Calculated properties

single B atom on a pristine freestanding h-BN monolayer, at the maximum of the minimum-energy path through the sheet
functional: r²SCAN+rVV10
remark: bonds of the sheet break open; changing places with one of the sheet's atoms may be far easier
deformation energy of the sheet: 8.76 eV
net spin moment: 1 μB

VOCl3 + CH3OH → V(CH3O)(OH)Cl3 (addition, gas phase)
functional: r²SCAN-D4//ωB97X-D3(BJ)
remark: not checked against measurements
activation enthalpy at 298 K (from separated reactants, singlet path): 84.8 kJ/mol

amorphous InGaZnO4 (cooled at 270 K/ps), O atom (bonded to 2 In and 1 Ga; to 3 In and 1 Ga without the defect; 2.84 Å from the defect) at an O vacancy holding one H (charge +1; as H on metal; the missing O was bonded to 2 In and 2 Zn; nearest metals Zn at 1.7 Å, Zn at 2.0 Å, In at 2.1 Å, In at 3.0 Å and In at 3.5 Å)
functional: r²SCAN
remark: not checked against measurements; a learned potential made the glass; without the cell's charged background, about 0.2 eV higher per unit of positive charge; with the core hole its sign may differ
initial-state O 1s binding-energy shift (relative to its element's mean in the defect-free film): -0.15 eV
initial-state O 1s binding-energy shift (relative to the same atom without the defect): -0.17 eV

Sr2TiO4 in the Ruddlesden-Popper structure with 2 substitutional Ca on the Sr sublattice per 4-formula-unit cell, lowest arrangement found, stress-free, space group Cm, the ideal Ruddlesden-Popper cell's axes a ≤ b, single domain at 0 K and fixed strain
functional: GGA-PBEsol
remark: the same calculation in r2SCAN+rVV10 missed its lab check; its symmetry isn't settled
permittivity between fields of ±1 MV/cm (along b): 90.8
polarization induced by 1 MV/cm (along b, in the stiffer sense): 7.06 μC/cm²
energy density stored at 1 MV/cm (along b, in the stiffer sense): 3.33 J/cm³
polarization induced by 1 MV/cm (along b, in the softer sense): 8.85 μC/cm²
energy density stored at 1 MV/cm (along b, in the softer sense): 3.39 J/cm³

Ir(CH2CHCH)(a) → Ir(a) + CH2CHCH(a) on the (111) face of iridium
functional: rev-vdW-DF2
remark: this method puts whole depositions too far uphill
reaction energy (each species adsorbed separately): 0.17 eV

gaseous SOCl⁻, anion of: chlorooxosulfur
functional: ωB97M-V//ωB97X-D3(BJ)
remark: a ground state's spin is unsure
ground-state spin multiplicity: 3

4H-SiC (P63mc), P–P complex (P_C–P_Si), most stable configuration of each charge state
functional: r²SCAN
remark: not checked against measurements
lowest principal value of the elastic dipole (positive if it expands the crystal) (charge 0): 13.3 eV
middle principal value of the elastic dipole (positive if it expands the crystal) (charge 0): 14.5 eV
highest principal value of the elastic dipole (positive if it expands the crystal) (charge 0): 19.4 eV

methylated amorphous SiO2 as a model for SiOCH, with 2.8 Si–CH3 nm⁻² and 1.4 OH nm⁻², reaction C8H18O3P* + H2 → OctPO3H2 + H* at a full inhibitor layer of octylphosphonic acid (bound by OctPO3H2 + OH* → PC8H18O3* + H2O; 0.7 per nm²), cell footprint 1.45 nm², gas pressure set to 10 Pa
functional: transition-state theory on r²SCAN+rVV10
remark: this method missed its lab check on layers' densities and losses; crowded by its periodic images; one patch of a glass that a learned potential made; the slab may have a lower form
Arrhenius activation energy of the reaction from the adsorbed state (250 °C): 1.51 eV
log10 of the prefactor of the reaction from the adsorbed state in s⁻¹ (250 °C): 10.7
log10 of the rate constant of the reaction from the adsorbed state in s⁻¹ (250 °C): -3.9
log10 of the reverse rate constant in s⁻¹ (250 °C): 8.9
log10 of the reaction probability per collision (250 °C): -16.7

cubic Al (Fm-3m), uniaxial deformation normal to the (110) planes, Poisson effect suppressed
functional: r²SCAN
remark: past the first instability in r2SCAN
true tensile stress (at 36% tensile strain): 11.7 GPa

Ru(0001), with a quarter layer of O in hcp hollows (2×2), C atom (bonded to O and W; one of 3 alike) of intact adsorbed W(CO)6, coverage 0.99 per nm²
functional: PBEsol ΔSCF on r²SCAN+rVV10 geometries
remark: its lab check passed, but had no case like this; at best metastable, as a reacted form is lower
core-level C 1s binding energy (from the Fermi level, calibrated to one measured line): 286.16 eV

Kr–Bi pair (neutral atoms, isolated), lowest electronic state found, classical scattering, repulsive part of the potential, vs. center-of-mass energy
functional: scalar-relativistic r²SCAN
remark: not checked against measurements
momentum-transfer cross section (at 100 eV): 5.78 Å²
momentum-transfer cross section (at 300 eV): 3.60 Å²
momentum-transfer cross section (at 1000 eV): 2.02 Å²
momentum-transfer cross section (at 3000 eV): 1.10 Å²

α-GeSe (Pnma), interstitial C atom
functional: r²SCAN+rVV10
remark: the spin is unsure; a lower state may be missing
unpaired electrons (charge +2): 0.0
unpaired electrons (charge +1): 1
unpaired electrons (charge 0): 0.0
unpaired electrons (charge -1): 1
unpaired electrons (charge -2): 0.0
local moment on the C atom (charge +1, in its PAW sphere): 0.13 μB

first transition state in the aqueous cleavage of the Si-Si bond of SiH3-SiH3 (a cluster model of silicon) by F⁻, 3 further explicit waters, etchant at 1 mol/L, associative path; at this point: Si-F forms
functional: B3LYP-D4/C-PCM
Si-Si distance (bond to the leaving group): 2.345 Å
magnitude of the imaginary frequency: 57 cm-1
Si-F distance (forming bond): 2.101 Å
angle between the forming bond and the bond to the leaving group: 80 degrees

single molybdenum atom substituted into the tungsten lattice 4.4 Å beneath the (110) face
functional: rev-vdW-DF2
height of Mo above the clean surface's top atoms: -4.42 Å
displacement of Mo from the lattice site: 0.00 Å
distance from Mo to the nearest W: 2.74 Å
Bader charge of Mo: 0.13 e
largest displacement of a host atom: 0.01 Å

gas-phase protolysis Mo(N(CH3)2)4 + CH3OH → Mo(N(CH3)2)3(CH3O) + HN(CH3)2
functional: ωB97X-D3(BJ)
activation entropy at 298 K and 1 bar (from separated reactants, singlet path): -172.2 J/(mol K)
zero-point contribution to the activation enthalpy (from separated reactants, singlet path): -0.8 kJ/mol

adsorbed SiF3CH3 on Ni/Si-terminated NiSi(111)
functional: r²SCAN+rVV10//rev-vdW-DF2
remark: the same calculation in rev-vdW-DF2 missed its lab check on binding energies
harmonic free energy of adsorption at 10 Pa (200 °C): 0.78 eV
harmonic free energy of adsorption at 10 Pa (300 °C): 1.00 eV
harmonic free energy of adsorption at 10 Pa (400 °C): 1.21 eV